Compound & Case & Method & Remark & Result \\
\hline
a Ge dangling bond (backed by three Ge) near the interface of GeO2 on Ge(001) & 1.5 Å into the Ge from interface 2, total charge 0, reaction: Ge• + H2O → Ge-OH + H & hybrid DFT (HSE06) & one path at one site in one model; the released atom ends up bonded, not free; an end point may not be fully relaxed; the path dips below its end; not checked against measurements & ΔEFS vs. DB⁰ + H2O(g) 1.23 eV \\
Si–N bond-breaking reaction between H2F3⁻ and a cluster mimicking silicon nitride (Si(NH2)2F-NHSiH3) under aqueous conditions & 3 further explicit waters, etchant at 1 mol/L, associative path & ωB97M-V/SMD//B3LYP-D4 & this method missed its lab check; probably overstates the barrier, as another protonated group would leave first; ωB97M-V's Si-N barriers are far below those from measured etch rates & gas-phase electronic component of the free-energy barrier at 25 °C 40.3 kJ mol⁻¹; continuum solvation correction ΔΔG_solv to the free-energy barrier at 25 °C 16.2 kJ mol⁻¹; ΔZPE term of the free-energy barrier ΔG‡ at 25 °C -9.9 kJ mol⁻¹; thermal enthalpy component of the free energy barrier at 25 °C 1.9 kJ mol⁻¹; −TΔS‡ at 25 °C -5.9 kJ mol⁻¹ \\
gaseous W(PF3)3⁻ & anion of: tris(trifluorophosphine)tungsten & ωB97M-V//ωB97X-D3(BJ) & - & spin multiplicity of the lowest electronic state 2 \\
Ru(0001) with adsorbed SiI4 and no other surface species or termination layer & coverage 0.99 per nm², reacted: split into Si (on Ru) and 4 × I (on Ru), 4 I-Si bonds opened & rev-vdW-DF2 & - & shortest interfacial Si-Ru bond, adsorbate Si to substrate Ru 2.32 Å \\
the gas-phase dissociative electron attachment e⁻ + NbO(OMe)3 → NbO(OMe)2⁻ + OCH3 & - & ωB97M-V//ωB97X-D3(BJ) & not checked against measurements & thermodynamic energy threshold E_thr at 0 K 3.65 eV \\
decomposition step of surface-bound cyclic CCH2CH2CHCCHCH2CH to cyclic CCCH2CH2CCHCH2CH plus adsorbed H on Ir(111) & - & RPBE//rev-vdW-DF2 & not checked against measurements & reaction energy E_rxn, non-interacting separate adsorbates -0.27 eV \\
interstitial H at the (112)[1-10] symmetric tilt grain boundary in C11b WSi2 & most stable site, one solute atom per 0.82 nm² & DFT (r2SCAN) & - & d_min(H-W) at the H solute 1.87 Å; d_min(H-Si) at the H solute 2.34 Å; Voronoi volume VV of solute H 11.4 Å^3 \\
adlayer of MoCp on Si-terminated hexagonal MoSi2(10-11) & 1.07 nm² cell & r²SCAN+rVV10//rev-vdW-DF2 & not checked against measurements & average formation energy per adsorbate with respect to solid Mo, CH4 gas and H2 gas, 0.9 adsorbates/nm² 4.77 eV; average formation energy per adsorbate with respect to solid Mo, CH4 gas and H2 gas, 1.9 adsorbates/nm² 4.84 eV; average formation energy per adsorbate with respect to solid Mo, CH4 gas and H2 gas, 2.8 adsorbates/nm² 4.91 eV \\
amorphous gallium-zinc oxide (5:1 Ga:Zn) & Zn atom (bonded to 4 O; 2.38 Å from the defect) at an O vacancy (charge +2; the missing O was bonded to 2 Ga and 1 Zn; nearest metals Ga at 2.0 Å, Zn at 2.4 Å, Ga at 2.9 Å, Ga at 3.0 Å and Ga at 3.1 Å) & HSE06 on r²SCAN geometries & such values missed their lab check; a learned potential made the glass; includes a lasting rearrangement of the glass & C_Q (e²qQ/h) of ⁶⁷Zn 33.0 MHz \\
S-substituted monoclinic ZrO2(-111) (3.0 O/nm² replaced, initially bare surface) & reaction O(surface) + H2S(g) → S(surface) + H2O(g), 1.33 nm² cell & RPBE//r²SCAN+rVV10 & not checked against measurements & ΔEr averaged over coverage from 0 to this value 0.00 eV; mean energy of reaction for raising the coverage from 1.5 per nm² to this value 0.22 eV \\
α-quartz SiO2(0001) with 9.7 F per nm² & band of the Si-F stretch of F bonded to Si (the higher in wavenumber of 2 such; one mode per cell), 1.4 nm² cell & rev-vdW-DF2 & - & average length of the stretching bonds 1.579 Å \\
β-silicon carbide & germanium on the silicon site, neutral & DFT (r2SCAN) & - & Ge off-centering distance d_off 0.00 Å \\
gas-phase oxidative addition RhCp + H2 → RhH2Cp & - & CCSD(T)//ωB97X-D3(BJ) & the same calculation in ωB97M-V missed its lab check on transition metals' reaction enthalpies & H(products) − H(reactants) at 298 K -131.4 kJ mol⁻¹ \\
m-HfO2(001) between two Ti3AlC(001) contacts & Ti atom (bonded to 1 O at 1.94 Å, 1 C at 2.09 Å and 4 Al at 2.75 to 3.05 Å; in the electrode's outer plane) in a stack & PBEsol ΔSCF on r²SCAN geometries & atoms' shifts narrowly missed their lab check; one small model of the interface; the stack's own moments are left out & Ti 2p3/2 core-level binding energy referenced to EF and calibrated against one experimental peak 454.91 eV; Ti 2p BE shift vs. the electrode-interior average 0.33 eV; initial-state component of the titanium 2p chemical shift from the mean peak position inside the electrode 0.46 eV; final-state relaxation contribution to the Ti 2p binding-energy shift with respect to the average line inside the electrode -0.13 eV \\
m-phase Hf0.5Zr0.5O2 (P21/c), W dopant at 12.5% of cation sites, compensating cation vacancies at 6.25% of cation sites & stress-free, one quasi-random Zr14Hf12W4O64 cell & DFT (LDA) & - & ⟨ε^S⟩, static relative permittivity 19.3; smallest principal static relative permittivity, strain-clamped 16.6; intermediate principal component of the static permittivity tensor (clamped) 19.5; maximum principal static dielectric constant, strain-clamped 21.9 \\
La-doped wurtzite AlN with La on 4.17% of cation sites & stress-free, one quasi-random Al46La2N48 cell, single domain & DFT (PBEsol) & not checked against measurements & second-order elastic constant C11 343 GPa; second-order elastic constant C12 133 GPa; second-order elastic constant C13 107 GPa; second-order elastic constant C33 330 GPa; second-order elastic constant C44 98 GPa \\
cyclo[CCCH2CHCHCCH2CH]* + O* → cyclo[CCCH2CHCHCCHCH]* + OH* on Rh(111) & - & harmonic transition-state theory on optB88-vdW//rev-vdW-DF2 & the same calculation in rev-vdW-DF2 missed its lab check on barriers & 200 °C forward rate constant per site at unit coverages, log10(k/s⁻¹) 1.8; 300 °C forward rate constant per site at unit coverages, log10(k/s⁻¹) 3.8; 400 °C forward rate constant per site at unit coverages, log10(k/s⁻¹) 5.3; base-10 logarithm of the per-site reverse rate constant in s⁻¹ at 300 °C and unit coverages 3.5 \\
gaseous Mo(NCMe)2 & name: bis(acetonitrile)molybdenum & ωB97M-V//ωB97X-D3(BJ) & spin-contaminated & contribution of carbon 2p atomic orbitals to the molecular orbital holding the excess electron in the relaxed anion 40 %; contribution of nitrogen 2p atomic orbitals to the molecular orbital holding the excess electron in the relaxed anion 23 %; contribution of carbon 2s atomic orbitals to the molecular orbital holding the excess electron in the relaxed anion 13 %; contribution of molybdenum 4d atomic orbitals to the molecular orbital holding the excess electron in the relaxed anion 9 %; contribution of hydrogen 1s atomic orbitals to the molecular orbital holding the excess electron in the relaxed anion 5 %; contribution from outside the free atoms' occupied shells to the extra electron's orbital in the optimised anion 8 % \\
gas-phase reaction RuBr3 + H2 → RuHBr2 + HBr & - & ωB97M-V//PBE0-D3(BJ) & not checked against measurements & molar enthalpy of reaction, Δ_rH_m, at 298 K 24.3 kJ mol⁻¹; reaction Gibbs free energy at 298 K and 1 bar 17 kJ mol⁻¹; reaction Gibbs free energy at 500 K and 1 bar 11 kJ mol⁻¹; reaction Gibbs free energy at 700 K and 1 bar 6 kJ mol⁻¹ \\
oxidation by aqueous H2O2 of the Si–Si bond in silicon modeled as a SiH2(OH)–Si(OH)3 cluster & 3 further explicit waters, etchant at 1 mol/L, multistep oxidation & PBE0-D3(BJ)/SMD//B3LYP-D4 & this method missed its lab check; the change with temperature is unreliable & log₁₀(k_TST/s⁻¹) per bond (80 °C, [etchant] = 1 M) 0.2 \\
P at a subsurface interstitial site of W(110) & 1.8 P atoms/nm², most stable site 2.15 to 4.3 Å deep & r²SCAN+rVV10 on rescaled rev-vdW-DF2 geometries & the same calculation in rev-vdW-DF2 missed its lab check on pure metals & ΔE_abs for PH3(g) → P(abs) + 3/2 H2(g) (negative if exothermic) 6.09 eV; relative energy (on-surface phosphorus taken as zero) 8.82 eV \\
wurtzite Al0.67Sc0.33N(0001) thin-film capacitor with its top and bottom Pt(111) electrodes shorted together & 8 cation planes thick, ordered alloy with zigzag chains of the rarer cation, fcc Pt strained to fit the film, abrupt single-domain model, with 1/3 N added for each outermost cation at its top interface, at the bottom electrode & TASK on r²SCAN+rVV10 geometries & the same calculation in r2SCAN+rVV10 missed its lab check; includes any change in the interface's bonding & ΔΦB for electrons (P away from electrode − P toward electrode) -0.34 eV \\
oxygen–manganese neutral-atom pair in isolation & lowest electronic state found & scalar-relativistic r²SCAN & - & gap from the lowest to the next electron configuration found with the atoms 0.125 Å apart 0.71 eV; gap from the lowest to the next electron configuration found with the atoms 0.15 Å apart 0.50 eV; gap from the lowest to the next electron configuration found with the atoms 0.2 Å apart 0.39 eV; gap from the lowest to the next electron configuration found with the atoms 0.25 Å apart 0.77 eV; gap from the lowest to the next electron configuration found with the atoms 0.3 Å apart 0.59 eV; gap from the lowest to the next electron configuration found with the atoms 0.35 Å apart 0.25 eV \\
7-cation-layer α-Al2O3(01-12) slab (corundum, R-3c) in vacuum & indexed on a 4.8 × 4.8 × 13.0 Å cell, bare & r²SCAN+rVV10 & not checked against measurements & avg. bond length (cation layer no. 1 from the higher-vacuum-level surface) 1.785 Å; avg. bond length (cation layer no. 2 from the higher-vacuum-level surface) 1.891 Å; avg. bond length (cation layer no. 3 from the higher-vacuum-level surface) 1.897 Å; avg. bond length (cation layer no. 4 from the higher-vacuum-level surface) 1.900 Å; avg. bond length (cation layer no. 5 from the higher-vacuum-level surface) 1.891 Å; avg. bond length (cation layer no. 6 from the higher-vacuum-level surface) 1.910 Å \\